Within PBE, ordered Hf0.5Zr0.5O2 in C2/m, #12 (under biaxial strain of -1% in the (010) plane) is found to have an average electron effective mass of 0.85 m0.

Within PBEsol, BaSrZrSnO6 in P42/mmc (remark: doubtful) is found to have an average electron effective mass of 0.40 m0.